According to DFT-PBEsol, Sc₂AuAg in P4/mmm, No. 123 has a D(E) averaged from about 0.2 eV below to about 0.2 eV above E_F of 0.803 states/eV per atom, a mean magnitude of the group velocity on the Fermi surface of 4.181 10⁵ m/s, an isotropic shear modulus μ (Hill approximation) of 38.39 GPa, a VRH-averaged elastic modulus E of 102.5 GPa, a C11 of 140.1 GPa and a C12 of 86.45 GPa.

At the AM05+SOC level, L12 TiCo₃ (+0.75% (001) biaxial strain) shows a D(E) averaged from about 0.2 eV below to about 0.2 eV above E_F of 1.227 states/eV per atom, a maximum atom-resolved spin moment of 1.105 μ_B and a maximum absolute m_orb over all atomic sites of 0.059 μ_B.

According to DFT-HSE06, SrMg₅ in F4̄3m, No. 216 has a D(E) averaged from about 0.2 eV below to about 0.2 eV above E_F of 0.581 states/eV per atom.

At the DFT-PBEsol level, Nb₃CrC₄ in Pm3̄m, No. 221 (+2% (001) biaxial strain) shows a D(E) averaged from about 0.2 eV below to about 0.2 eV above E_F of 0.362 states/eV per atom, a spin polarisation near the Fermi level of 2.07 %, a maximum atom-resolved spin moment of 1.964 μ_B, an E_strain of 18.91 meV per atom and a direction-averaged in-plane stress σ_ip (positive for tension) of 13.66 GPa.

According to DFT-PBEsol, Ti₂Co in I4/mcm, No. 140 (in the unit cell of Zr₂Co) has a D(E) averaged from about 0.2 eV below to about 0.2 eV above E_F of 1.419 states/eV per atom.

At the GAM level, Mg3Au4Zn in P4/mmm shows a D(E) averaged from about 0.2 eV below to about 0.2 eV above E_F of 0.283 states/eV per atom.

According to DFT-HSE06, ordered Sn₀.₅Ge₀.₅ in R3̄m, No. 166 (-1% (0001) biaxial strain) has a D(E) averaged from about 0.2 eV below to about 0.2 eV above E_F of 0.102 states/eV per atom.

At the vdW-DF3-opt2 level, PdSb₂ in Pnnm, No. 58 (+1.2% [010] uniaxial strain) shows a D(E) averaged from about 0.2 eV below to about 0.2 eV above E_F of 0.405 states/eV per atom, an E_strain of 1.401 meV per atom and a uniaxial stress (tension positive) of 1.486 GPa.

According to r²SCAN+rVV10, Hg₂MgSe₂Te in Immm, No. 71 has a D(E) averaged from about 0.2 eV below to about 0.2 eV above E_F of 0.334 states/eV per atom.

According to DFT-HSE06, CuSi in Immm, No. 71 (pressure: 10 GPa) has a D(E) averaged from about 0.2 eV below to about 0.2 eV above E_F of 0.188 states/eV per atom.

According to DFT-PBEsol, LaZnSi in P6₃/mmc, No. 194 has a D(E) averaged from about 0.2 eV below to about 0.2 eV above E_F of 0.757 states/eV per atom, an isotropic shear modulus μ (Hill approximation) of 61.26 GPa, a VRH-averaged elastic modulus E of 147.9 GPa, a C11 of 181.9 GPa, a C12 of 44.89 GPa and a C13 of 48.38 GPa.

At the DFT-HSE06 level, SrAlSn in P6̄m2, No. 187 shows a D(E) averaged from about 0.2 eV below to about 0.2 eV above E_F of 0.329 states/eV per atom, a mean magnitude of the group velocity on the Fermi surface of 7.379 10⁵ m/s, an isotropic shear modulus μ (Hill approximation) of 29.63 GPa, a VRH-averaged elastic modulus E of 72.13 GPa, a C11 of 104.6 GPa and a C12 of 44.10 GPa.

According to DFT-PBEsol, LaSn₂ in Fd3̄m, No. 227 has a D(E) averaged from about 0.2 eV below to about 0.2 eV above E_F of 0.801 states/eV per atom, a polarization-averaged intraband plasma energy of 4.740 eV and a direction-averaged ρλ of 13.51 10⁻¹⁶ Ω m².

According to r²SCAN+D3(BJ), Hf₃Ti₂In in Cmmm, No. 65 (pressure: 6 GPa) has a D(E) averaged from about 0.2 eV below to about 0.2 eV above E_F of 1.103 states/eV per atom.

According to optB88-vdW, ZrS in P4/nmm, No. 129 (+1.6% (110) biaxial strain) has a D(E) averaged from about 0.2 eV below to about 0.2 eV above E_F of 0.732 states/eV per atom, an E_strain of 7.975 meV per atom and a direction-averaged in-plane stress σ_ip (positive for tension) of 4.254 GPa.

At the vdW-DF-C09 level, MnFe2Pd3 in P4/mmm (on the lattice of MnFe2Co3) shows a D(E) averaged from about 0.2 eV below to about 0.2 eV above E_F of 1.242 states/eV per atom, a spin polarisation near the Fermi level of -64.59 % and a maximum atom-resolved spin moment of 3.334 μ_B.